| Crystal | Space group | System | Theory | Result |
|---|---|---|---|---|
| ZnAg$_2$SiSTe$_3$ | Cm | lattice parameters set to Ag$_2$CdSiSTe$_3$ values | DFT-r2SCAN | ⟨d$_{NN}$⟩ 2.473 Å; mean bond length between the Zn site and its 4 nearest neighbours 2.700 Å |
| HfGe$_2$ (hafnium digermanide) | P6$_2$22 | lattice parameters set to TaGe$_2$ values | DFT-r2SCAN | ⟨d$_{NN}$⟩ 2.658 Å; mean bond length between the Hf site and its 10 nearest neighbours 2.792 Å |
| ordered W$_{0.5}$Mo$_{0.5}$S$_{1.5}$Se$_{0.5}$ | P3m1 | +3.6% uniaxial deformation along [0001], cell otherwise fixed | r2SCAN+D3(BJ) | ⟨d$_{NN}$⟩ 2.428 Å; shortest bond length from Se to its first coordination sphere 2.522 Å; maximum first-shell Se–neighbour separation r$_{max}$ 2.522 Å |
| Cd2Hg2ZnSe5 | Cm | on the lattice of Cd2Hg2ZnS5 | DFT-r2SCAN | ⟨d$_{NN}$⟩ 2.469 Å; mean bond length between the Se site and its 4 nearest neighbours 2.513 Å |
| PbLaSbO6 | P312 | at the lattice parameters of LaSnSbO6 | DFT-r2SCAN | ⟨d$_{NN}$⟩ 2.046 Å; mean bond length between the Pb site and its 6 nearest neighbours 2.142 Å |
| half-Heusler IrZrSb | - | (001) plane strained biaxially by -3.6%, remaining dimensions unchanged | DFT-r2SCAN | ⟨d$_{NN}$⟩ 2.676 Å; shortest bond length from Sb to its first coordination sphere 2.676 Å; maximum first-shell Sb–neighbour separation r$_{max}$ 2.676 Å |
| ordered W$_{0.5}$Mo$_{0.5}$S$_{1.75}$Se$_{0.25}$ | P3m1 | (0001) plane strained biaxially by +1.5%, remaining dimensions unchanged | r2SCAN+D3(BJ) | ⟨d$_{NN}$⟩ 2.425 Å; shortest bond length from Mo to its first coordination sphere 2.407 Å; maximum first-shell Mo–neighbour separation r$_{max}$ 2.518 Å |
| ZnZr$_4$C$_2$Sb | P$\bar{6}$m2 | lattice parameters set to Zr$_4$SnC$_2$Sb values | DFT-PBEsol | ⟨d$_{NN}$⟩ 2.488 Å; mean bond length between the Zn site and its 12 nearest neighbours 3.193 Å |
| SiGe | P-6m2 | +2.4% shear strain between [0001] and [11-20] | DFT-HSE06 | ⟨d$_{NN}$⟩ 2.387 Å; shortest bond length from Ge to its first coordination sphere 2.392 Å; maximum first-shell Ge–neighbour separation r$_{max}$ 2.476 Å |
| Zr5Zn | P-62m | +1.5% shear strain between [1-100] and [11-20] | DFT-r2SCAN | ⟨d$_{NN}$⟩ 3.039 Å; shortest bond length from Zr to its first coordination sphere 2.965 Å; maximum first-shell Zr–neighbour separation r$_{max}$ 3.250 Å |
| Ba4Ge3O10 | I4/mmm | on the lattice of Ba4Sn3O10 | DFT-r2SCAN | ⟨d$_{NN}$⟩ 2.153 Å; mean bond length between the Ge site and its 6 nearest neighbours 2.011 Å |
| TiK2H5 | P4/mmm | at the lattice parameters of K2CrH5 | DFT-PBEsol | ⟨d$_{NN}$⟩ 2.053 Å; mean bond length between the Ti site and its 6 nearest neighbours 1.819 Å |
| ordered Mg$_{0.5}$Cd$_{0.5}$S | P4/mmm | lattice parameters set to MgCdSe$_2$ values | DFT-r2SCAN | ⟨d$_{NN}$⟩ 2.797 Å; mean bond length between the S site and its 6 nearest neighbours 2.798 Å |
| LuYCs$_2$S$_4$ | P$\bar{3}$m1 | lattice parameters set to Cs$_2$LaLuS$_4$ values | DFT-r2SCAN | ⟨d$_{NN}$⟩ 2.982 Å; mean bond length between the Y site and its 6 nearest neighbours 2.809 Å |
| Cu$_2$NbTaLa | I$\bar{4}$m2 | lattice parameters set to LaTaNbIr$_2$ values | DFT-r2SCAN | ⟨d$_{NN}$⟩ 2.717 Å; mean bond length between the Cu site and its 5 nearest neighbours 2.615 Å |
| Lu$_4$C$_3$ | I$\bar{4}$3d | lattice parameters set to Sc$_4$C$_3$ values | DFT-r2SCAN | ⟨d$_{NN}$⟩ 2.292 Å; mean bond length between the Lu site and its 3 nearest neighbours 2.292 Å |